First-principles data

Crystal & Case & Method & Remark & Shortest bond from adsorbate Si to surface Mo [Å] & Shortest bond from adsorbate Si to surface Si [Å] & Shortest bond from adsorbate H to surface Si [Å] & Longest Si-H bond length within the adsorbate [Å] \\
\hline
SiH3 on the Si-terminated tetragonal MoSi2(112) surface at an initial I coverage of 5.6 atoms/nm² & surface cell area 1.24 nm² & rev-vdW-DF2 & the surface itself rearranges; the search may have missed a lower arrangement of the layer & 2.52 & 2.83 & 1.64 & 1.66 \\